Computed values

At the MACE-MPA-0 (machine-learned potential) level, monoclinic SnGePb3 (Cm, no. 8) shows a modulus of rigidity (Hill average) of 7.63 GPa, a Young's modulus (Voigt–Reuss–Hill average) of 21.10 GPa, a Poisson's ratio ν_H in the Hill approximation of 0.383, a longitudinal acoustic velocity (polycrystalline average) of 2.347 km s⁻¹, an isotropic aggregate V_S of 1.023 km s⁻¹ and a θ_D from the mean sound velocity of 103.2 K.
According to PW91, rhombohedral ordered HgS0.5Se0.5 (R3m, no. 160) (lattice fixed to that of Cd2SSe) has a modulus of rigidity (Hill average) of 10.00 GPa, a Young's modulus (Voigt–Reuss–Hill average) of 28.43 GPa, an elastic stiffness coefficient c33 of 85.72 GPa, an elastic stiffness coefficient c44 of 8.32 GPa, an isotropic aggregate V_S of 1.146 km s⁻¹ and a θ_D from the mean sound velocity of 127.7 K.
According to MACE-MPA-0 (machine-learned potential), Pd2Ni2GeSi3 (Pm) has a modulus of rigidity (Hill average) of 61.55 GPa and a Young's modulus (Voigt–Reuss–Hill average) of 162.4 GPa.
At the PET-OMat-S (machine-learned potential) level, monoclinic Pd-Ag-Cu-Sn compound Pd2Ag7Cu3Sn4 (Pm, no. 6) shows a modulus of rigidity (Hill average) of 20.58 GPa, a Young's modulus (Voigt–Reuss–Hill average) of 57.15 GPa, a Poisson's ratio ν_H in the Hill approximation of 0.388, a longitudinal acoustic velocity (polycrystalline average) of 3.434 km s⁻¹, an isotropic aggregate V_S of 1.467 km s⁻¹ and a θ_D from the mean sound velocity of 189.3 K.
According to WC, tetragonal Hg3S2Te (I-4m2, no. 119) has a modulus of rigidity (Hill average) of 14.10 GPa, a Young's modulus (Voigt–Reuss–Hill average) of 39.12 GPa, an elastic stiffness coefficient c11 of 85.17 GPa, an elastic stiffness coefficient c33 of 63.96 GPa, an elastic stiffness coefficient c44 of 20.81 GPa and an isotropic aggregate V_S of 1.355 km s⁻¹.
At the DFT-PBEsol level, beta-copper monochloride shows a modulus of rigidity (Hill average) of 11.11 GPa, a Young's modulus (Voigt–Reuss–Hill average) of 31.44 GPa, an elastic stiffness coefficient c44 of 10.25 GPa, an isotropic aggregate V_S of 1.584 km s⁻¹ and a θ_D from the mean sound velocity of 202.1 K. As measured, CuCl (F-43m) has a Young's modulus of 24.8 GPa. As measured, CuCl (sphalerite, F-43m) has a Debye temperature of 240 K (300 K). As measured, CuCl (zincblende, F-43m) has a shear modulus of 8.78 GPa (Hill average from single-crystal stiffnesses, ultrasonic pulse) and a transverse speed of sound of 1.456 km/s (Hill average from single-crystal stiffnesses, ultrasonic pulse).
At the MACE-MPA-0 (machine-learned potential) level, orthorhombic HfTiO2S2 (Cmmm, no. 65) shows a modulus of rigidity (Hill average) of 50.15 GPa and a Young's modulus (Voigt–Reuss–Hill average) of 130.2 GPa.
At the DFT (LDA) level, rhombohedral InGaS3 (indium gallium sulfide) (R32, no. 155) shows a modulus of rigidity (Hill average) of 29.36 GPa, a Young's modulus (Voigt–Reuss–Hill average) of 79.59 GPa, an elastic stiffness coefficient c11 of 146.7 GPa, an elastic stiffness coefficient c12 of 83.99 GPa and an elastic stiffness coefficient c13 of 57.69 GPa.
At the PET-OMAD-S (machine-learned potential) level, K5CsS6 (Amm2) shows a modulus of rigidity (Hill average) of 9.77 GPa and a Young's modulus (Voigt–Reuss–Hill average) of 24.93 GPa.
According to MACE-MPA-0 (machine-learned potential), rhombohedral Ga7N3As3Bi (R3m, no. 160) has a modulus of rigidity (Hill average) of 17.44 GPa, a Young's modulus (Voigt–Reuss–Hill average) of 45.58 GPa, an elastic stiffness coefficient c11 of 69.17 GPa, an elastic stiffness coefficient c12 of 28.84 GPa, an elastic stiffness coefficient c13 of 20.16 GPa and an elastic stiffness coefficient c33 of 76.69 GPa.
According to MACE-MPA-0 (machine-learned potential), triclinic Na7AgB4O10 (P1, no. 1) has a modulus of rigidity (Hill average) of 21.14 GPa, a Young's modulus (Voigt–Reuss–Hill average) of 55.60 GPa, a Poisson's ratio ν_H in the Hill approximation of 0.315, a longitudinal acoustic velocity (polycrystalline average) of 5.164 km s⁻¹, an isotropic aggregate V_S of 2.684 km s⁻¹ and a θ_D from the mean sound velocity of 389.1 K.
At the DFT (LDA) level, orthorhombic dipotassium trisulfide (Pnma, no. 62) shows a modulus of rigidity (Hill average) of 11.84 GPa, a Young's modulus (Voigt–Reuss–Hill average) of 30.65 GPa, a Poisson's ratio ν_H in the Hill approximation of 0.294, a longitudinal acoustic velocity (polycrystalline average) of 4.132 km s⁻¹ and an isotropic aggregate V_S of 2.232 km s⁻¹.
At the MACE-MPA-0 (machine-learned potential) level, triclinic ordered Ta0.25Nb0.75P (P1, no. 1) (P1 configuration, 50% heteroatomic pairs) shows a modulus of rigidity (Hill average) of 115.0 GPa, a Young's modulus (Voigt–Reuss–Hill average) of 291.1 GPa, a highest Γ-point phonon frequency of the simulation cell of 306.2 cm-1 and a relative energy E_rel (reference: Cm ordering) of 2.536 meV per atom.
At the MACE-MPA-0 (machine-learned potential) level, monoclinic V-Mn-Pb compound V3Mn3Pb2 (Pm, no. 6) shows a modulus of rigidity (Hill average) of 39.90 GPa and a Young's modulus (Voigt–Reuss–Hill average) of 103.0 GPa.
According to PET-OMat-S (machine-learned potential), Cd7Se2Te5 (R3m) has a modulus of rigidity (Hill average) of 13.82 GPa, a Young's modulus (Voigt–Reuss–Hill average) of 36.82 GPa, an elastic stiffness coefficient c11 of 58.63 GPa, an elastic stiffness coefficient c12 of 26.96 GPa, an elastic stiffness coefficient c13 of 23.56 GPa and an elastic stiffness coefficient c33 of 63.85 GPa.
At the SevenNet-l3i5 (machine-learned potential) level, Nb4BPSe2 (P-3m1) (remark: doubtful: it relaxed to a cell whose proportions differ from the given one's by over 8%) shows a modulus of rigidity (Hill average) of 40.41 GPa, a Young's modulus (Voigt–Reuss–Hill average) of 110.2 GPa, an elastic stiffness coefficient c11 of 171.2 GPa, an elastic stiffness coefficient c12 of 89.13 GPa, an elastic stiffness coefficient c13 of 129.0 GPa and an elastic stiffness coefficient c33 of 216.8 GPa.
At the PET-OMAD-S (machine-learned potential) level, trigonal Sn2ZnS3 (tin zinc sulfide) (P-3m1, no. 164) shows a modulus of rigidity (Hill average) of 24.03 GPa, a Young's modulus (Voigt–Reuss–Hill average) of 64.51 GPa, an elastic stiffness coefficient c11 of 87.10 GPa, an elastic stiffness coefficient c12 of 53.82 GPa, an elastic stiffness coefficient c13 of 53.93 GPa and an elastic stiffness coefficient c33 of 122.9 GPa.
According to PET-OMat-S (machine-learned potential), tetragonal Mn-Fe-Pt-Ni compound MnFePtNi (P4mm, no. 99) has a modulus of rigidity (Hill average) of 74.74 GPa, a Young's modulus (Voigt–Reuss–Hill average) of 196.8 GPa, an elastic stiffness coefficient c11 of 285.2 GPa, an elastic stiffness coefficient c12 of 93.36 GPa, an elastic stiffness coefficient c13 of 150.8 GPa and an elastic stiffness coefficient c33 of 248.0 GPa.
At the PET-OMat-S+D3(BJ) (machine-learned potential) level, trigonal ordered InP0.5As0.5 (P3m1, no. 156) shows a modulus of rigidity (Hill average) of 27.41 GPa, a Young's modulus (Voigt–Reuss–Hill average) of 70.97 GPa, an elastic stiffness coefficient c11 of 96.34 GPa, an elastic stiffness coefficient c12 of 43.99 GPa, an elastic stiffness coefficient c13 of 30.38 GPa and an elastic stiffness coefficient c33 of 116.5 GPa.
According to GFN1-xTB (tight binding), trigonal Ga5AlN6 (gallium aluminum nitride) (P3m1, no. 156) has a modulus of rigidity (Hill average) of 52.02 GPa, a Young's modulus (Voigt–Reuss–Hill average) of 132.5 GPa, an elastic stiffness coefficient c11 of 174.3 GPa, an elastic stiffness coefficient c12 of 64.80 GPa, an elastic stiffness coefficient c13 of 50.42 GPa and an elastic stiffness coefficient c33 of 197.5 GPa.
At the SevenNet-l3i5+D3(BJ) (machine-learned potential) level, monoclinic In5Ga3Te3Se5 (Cm, no. 8) shows a modulus of rigidity (Hill average) of 10.28 GPa, a Young's modulus (Voigt–Reuss–Hill average) of 27.07 GPa and a Poisson's ratio ν_H in the Hill approximation of 0.316.
According to DFT-PBEsol, wurtzite gallium bismide (P6_3mc, no. 186) has a modulus of rigidity (Hill average) of 21.55 GPa, a Young's modulus (Voigt–Reuss–Hill average) of 55.23 GPa, an elastic stiffness coefficient c11 of 73.56 GPa, an elastic stiffness coefficient c12 of 31.25 GPa, an elastic stiffness coefficient c13 of 20.42 GPa and an elastic stiffness coefficient c33 of 88.03 GPa.
At the DFT-PBEsol level, HgCdSe2 (P63mc) shows a modulus of rigidity (Hill average) of 14.31 GPa, a Young's modulus (Voigt–Reuss–Hill average) of 39.29 GPa, an elastic stiffness coefficient c11 of 72.35 GPa, an elastic stiffness coefficient c12 of 45.41 GPa, an elastic stiffness coefficient c13 of 36.89 GPa and an elastic stiffness coefficient c33 of 81.80 GPa.
At the DFT-PBEsol level, trigonal PbSiC2 (P3m1, no. 156) shows a modulus of rigidity (Hill average) of 92.76 GPa, a Young's modulus (Voigt–Reuss–Hill average) of 229.2 GPa, an elastic stiffness coefficient c11 of 276.9 GPa, an elastic stiffness coefficient c12 of 81.55 GPa and an elastic stiffness coefficient c13 of 56.31 GPa.